Within PBEsol ΔSCF on r²SCAN+rVV10 geometries, an N atom (in C2H6N; bonded to 2 C, and to 2 Cu of the surface) of reacted Sn(NMe2)4 (split into C6H18N3Sn (on Cu) and C2H6N (on Cu)) on clean Cu(100) (at a coverage of 0.99/nm²) (remark: not checked against measurements; other products may be lower) is found to have a core-level N 1s binding-energy shift (relative to N bonded to 2 C and Sn in gaseous Sn(NMe2)4, after adding the adsorbate-free surface's work function) of -0.96 eV.

Within r²SCAN ΔSCF on r²SCAN+rVV10 geometries, an N atom (bonded to O of the surface) of reacted NF3 (split into NO (with O from the slab, with no bond to the surface) and 3 × F (on Cu)) on pristine Cu₂O (111) facet (at a coverage of 0.81/nm²) (remark: not checked against measurements; another termination may be more stable; the surface is metastable, as it has a lower form; includes a rearrangement of the slab; other products may be lower; less sure, as electrons probably drifted into a level that the hole pulls down; functionals disagree widely) is found to have a core-level N 1s binding-energy shift (relative to N bonded to 3 F in gaseous NF3) of -7.43 eV and a final-state (screening) part of the N 1s shift (relative to N bonded to 3 F in gaseous NF3) of -6.36 eV.

Within HSE06 ΔSCF on r²SCAN+rVV10 geometries, an N atom (in C8H24N4Ta; bonded to 2 C and Ta, and to Zr of the surface; one of 2 alike) of the adsorbed product of the step O-H* + Ta(NMe2)5 → O-Ta(NMe2)4* + HNMe2 on hydroxylated monoclinic ZrO2(001), with 7.5 bridging OH per nm² (coverage 0.93 per nm²) (remark: not checked against measurements; the product may have lower forms) is found to have a core-level N 1s binding-energy shift (relative to N bonded to 2 C and Ta in gaseous Ta(NMe2)5, a mean over 5 such atoms) of -0.22 eV.

Within RPBE ΔSCF on r²SCAN+rVV10 geometries, an N atom (in C6H18N3Sn; bonded to 2 C and Sn, and to Si of the surface; N-C 1.48 to 1.49 Å, N-Sn 2.39 Å, N-surface Si 1.86 Å) of reacted Sn(NMe2)4 (split into C6H18N3Sn (on Ni and Si) and C2H6N (on Si)) on clean NiSi(010) slab (Miller indices referred to the Pnma cell with b shortest) (at a coverage of 0.44/nm²) (remark: not checked against measurements; the thin slab distorts; the surface is metastable, as it has a lower form; other products may be lower) is found to have a core-level N 1s binding-energy shift (relative to N bonded to 2 C and Sn in gaseous Sn(NMe2)4, after adding the adsorbate-free surface's work function) of 0.28 eV.

Within RPBE ΔSCF on r²SCAN+rVV10 geometries, an N atom (in C2H6N; bonded to 2 C, and to Ir of the surface) of reacted ZrCp(NMe2)3 (split into C9H17N2Zr (on Ir) and C2H6N (on Ir)) on clean Ir(111) (at a coverage of 0.98/nm²) (remark: not checked against measurements; other products may be lower) is found to have a core-level N 1s binding-energy shift (relative to N bonded to 2 C and Zr in gaseous ZrCp(NMe2)3, a mean over 3 such atoms, after adding the adsorbate-free surface's work function) of 0.21 eV.

Within PBEsol ΔSCF on r²SCAN+rVV10 geometries, an N atom (bonded to 2 C and Hf; one of 2 alike) of intact adsorbed HfCp(NMe2)3 on pristine GaAs (110) facet (at a coverage of 0.74/nm²) (remark: not checked against measurements) is found to have a core-level N 1s binding-energy shift (relative to N bonded to 2 C and Hf in gaseous HfCp(NMe2)3, a mean over 3 such atoms) of 0.24 eV.

An N atom (bonded to 2 C and Hf, and to Al of the surface) of intact adsorbed HfCp(NMe2)3 on bare Al(111) (coverage 0.91 per nm²) was studied in r²SCAN ΔSCF on r²SCAN+rVV10 geometries (remark: not checked against measurements; the hole is probably overscreened in this small cell), where its core-level N 1s binding-energy shift (relative to N bonded to 2 C and Hf in gaseous HfCp(NMe2)3, a mean over 3 such atoms, after adding the adsorbate-free surface's work function) equals 0.59 eV and its final-state (screening) part of the N 1s shift (relative to N bonded to 2 C and Hf in gaseous HfCp(NMe2)3, a mean over 3 such atoms, after adding the adsorbate-free surface's work function) equals -1.87 eV.

An N atom (bonded to 2 C and Ta; one of 4 alike) of intact adsorbed Ta(NMe2)5 on non-crystalline HfO₂ carrying 6.7 OH per nm² of surface (at a coverage of 0.84/nm²) was studied in r²SCAN ΔSCF on r²SCAN+rVV10 geometries (remark: not checked against measurements; one small patch, and a learned potential made the glass; a bond of the surface opens), where its core-level N 1s binding-energy shift (relative to N bonded to 2 C and Ta in gaseous Ta(NMe2)5, a mean over 5 such atoms) equals -0.52 eV, its initial-state part of the N 1s shift (relative to N bonded to 2 C and Ta in gaseous Ta(NMe2)5, a mean over 5 such atoms) equals 0.38 eV and its final-state (screening) part of the N 1s shift (relative to N bonded to 2 C and Ta in gaseous Ta(NMe2)5, a mean over 5 such atoms) equals -0.90 eV.

Within r²SCAN ΔSCF on r²SCAN+rVV10 geometries, an N atom (in C2H6N; bonded to 2 C, and to Si of the surface) of reacted ZrCp(NMe2)3 (split into C9H17FN2Zr (with F from the slab, with no bond to the surface) and C2H6N (on Si)) on α-cristobalite SiO2(101) with 4.9 F per nm² (coverage 0.61 per nm²) (remark: not checked against measurements; other products may be lower) is found to have a core-level N 1s binding-energy shift (relative to N bonded to 2 C and Zr in gaseous ZrCp(NMe2)3, a mean over 3 such atoms) of 1.75 eV, an initial-state part of the N 1s shift (relative to N bonded to 2 C and Zr in gaseous ZrCp(NMe2)3, a mean over 3 such atoms) of 1.72 eV and a final-state (screening) part of the N 1s shift (relative to N bonded to 2 C and Zr in gaseous ZrCp(NMe2)3, a mean over 3 such atoms) of 0.03 eV.

Within r²SCAN ΔSCF on HSE06 geometries, an N atom (bonded to 1 Al at 1.90 Å and 3 Ga at 1.95 to 2.00 Å; 3.1 Å from the defect's centre; 6.1 Å into the Al0.25Ga0.75N from the interface at the Ga face (0001) of GaN) at an N vacancy (charge 0; spin moment 1 μB; 6.1 Å into the Al0.25Ga0.75N from the interface at the Ga face (0001) of GaN) in a stack of commensurately strained Al₀.₂₅Ga₀.₇₅N on (0001) GaN (remark: atoms' shifts narrowly missed their lab check; one small model of the interface; the alloy is an ordered stand-in; the mean of any spin-split line; includes this model's interface dipole) is found to have a core-level N 1s binding-energy shift (relative to the mean line inside the GaN without the defect) of -0.11 eV.

Within r²SCAN ΔSCF on r²SCAN+rVV10 geometries, an N atom (in Cl5H5HfN3Si2; bonded to 2 H, Si and Hf; donating an H bond to Cl) of the adsorbed product of the step Hf-N-H* + Si2Cl6 → Hf-N-Si(SiCl3)Cl2* + HCl (earlier: HfCl4 binds at N-H and loses Cl as HCl, then NH3 replaces the grafted group's Cl with NH2, releasing HCl (three times); SiCl3 = trichlorosilyl) on (0001) surface of β-Si₃N₄ with NH₂ and NH coverages of 6.0 and 6.0 nm⁻² (at a coverage of 0.67/nm²) (remark: not checked against measurements; the product may have lower forms) is found to have a core-level N 1s binding-energy shift (relative to N bonded to 3 H in gaseous NH3) of -3.48 eV, an initial-state part of the N 1s shift (relative to N bonded to 3 H in gaseous NH3) of -0.82 eV and a final-state (screening) part of the N 1s shift (relative to N bonded to 3 H in gaseous NH3) of -2.66 eV.

Within HSE06 ΔSCF, an N atom (bonded to 1 H at 1.03 Å and 3 Si at 1.88 to 1.90 Å; bonded to the added H; 0.8 Å into the 4H-SiC from the interface) at interstitial H (charge +1; at the interface) in a stack of model of the nitrided SiO₂–4H-SiC(112̄0) interface (remark: atoms' shifts narrowly missed their lab check; one small model of the interface) is found to have a core-level N 1s binding-energy shift (relative to the same atom without the defect) of 2.88 eV.